First-principles data

Task: estimate the DFT-r2SCAN result for orthorhombic AgB5S8 (#44).
Answer: calculated energy band gap 1.45 eV

Q: What does DFT-r2SCAN give for monoclinic potassium metathioborate (#15)?
A: The calculated min. direct gap is 3.27 eV.

Task: estimate the DFT-r2SCAN result for Mn2MoAl (Fm-3m).
Answer: volume 14.5 A^3/atom

Q: What does DFT-HSE06 give for tetragonal Ga2NaS4Tl (#124)?
A: The calculated min. direct gap is 2.86 eV.

Task: estimate the DFT-HSE06 result for tetragonal BeIn2S4 (#121).
Answer: calculated energy band gap 2.77 eV

Task: estimate the DFT-PBE result for monoclinic B4CoNi3Tm (#11) (no spin).
Answer: ΔHf -0.47 eV/atom

Q: What does diffusion Monte Carlo on cohesion (with LDA's fixed nodes, against r2SCAN) give for B3 beryllium selenide?
A: The diffusion Monte Carlo correction to the cohesive energy is -0.13 eV/atom.

Q: What does r2SCAN+U give for monoclinic CrF6Mn (#10)?
A: The ΔHf is -2.86 eV/atom.

Task: estimate the DFT-r2SCAN result for monoclinic B5CN (#5).
Answer: ΔHf -0.35 eV/atom

Task: estimate the r2SCAN+D4 result for orthorhombic LiNO3·3H2O (#63).
Answer: net magnetic moment μ 0.00 μ_B/atom

Task: estimate the DFT-HSE06 result for monoclinic Pt2Rb3S10Sc3 (#8).
Answer: calculated min. direct gap 2.48 eV

Q: What does r2SCAN+rVV10 give for rock-salt GeTh?
A: The density is 9.03 g/cm³, the cohesive energy per atom is 6.09 eV/atom and the DOS at the Fermi level is 0.24 per eV per atom.
In experiments on it, the density is 9.15 g/cm³ (NaCl type, pycnometry).

Task: estimate the DFT-HSE06 result for CuPt-ordered InGaP2 (R3m).
Answer: volume 23.0 A^3/atom

Q: What does DFT-PBE give for Cr2B (Fddd)?
A: The bulk modulus B0 is 293 GPa.

Q: What does r2SCAN+U fit to orders give for monoclinic La2MnO6V (#12) (transition: Néel)?
A: The paramagnetic Curie temperature θp by total-energy mapping of magnetic orders is -7 K.

Task: estimate the DFT-r2SCAN result for tetragonal InOs2Zn2 (#139).
Answer: net magnetic moment μ 0.00 μ_B/atom